Within r²SCAN-D4//ωB97X-D3(BJ), the dipolar dissociation (DD) channel e⁻ + ZnCl₂(PH₃) → Cl⁻ + [ZnCl(PH₃)]⁺ + e⁻ (gas phase) (remark: not checked against measurements) is found to have a thermochemical threshold energy at 0 K of 7.18 eV. the gas-phase reaction e + IrF₃(NH₂) → NH₂⁺ + IrF₃ + 2e was studied in PBE0-D3(BJ)//ωB97X-D3(BJ) (remark: not checked against measurements), where its thermochemical threshold energy at 0 K equals 14.28 eV. Within r²SCAN-D4//ωB97X-D3(BJ), Cl⁻ production by DEA to gas-phase CFCl₃ with CFCl₂ as the neutral fragment (remark: not checked against measurements) is found to have a thermochemical threshold energy at 0 K of -0.54 eV. Within PBE0-D3(BJ)//ωB97X-D3(BJ), the gas-phase dissociative ionization e⁻ + HfCl2(NMe2) → HfCl2 + NMe2⁺ + 2 e⁻ (remark: not checked against measurements; a ground state's spin is unsure; the ion is taken intact, though it has a lower isomer) is found to have a thermochemical threshold energy at 0 K of 12.79 eV. the gas-phase dissociative electron attachment e⁻ + C6H5I → Ph + I⁻ (parent molecule: iodobenzene) was studied in r²SCAN-D4//ωB97X-D3(BJ) (remark: not checked against measurements), where its thermochemical threshold energy at 0 K equals -0.29 eV. the gas-phase dissociative ionization e⁻ + Sn(OH)(dmamp) → Sn(OH) + dmamp⁺ (rearranged) + 2 e⁻ (dmamp: 1-dimethylamino-2-methyl-2-propoxo) was studied in ωB97M-V//ωB97X-D3(BJ) (remark: not checked against measurements), where its thermochemical threshold energy at 0 K equals 8.86 eV. Within ωB97M-V//ωB97X-D3(BJ), the gas-phase dissociative electron attachment e⁻ + NiCpF → NiCp⁻ + F (remark: not checked against measurements; a ground state's spin is unsure) is found to have a thermochemical threshold energy at 0 K of 4.51 eV. Within B2GP-PLYP-D3(BJ)//ωB97X-D3(BJ), the gas-phase dissociative electron attachment e⁻ + SiF3(acac) → SiF3 + acac⁻ (acac: acetylacetonato) (remark: not checked against measurements) is found to have a thermochemical threshold energy at 0 K of 1.99 eV.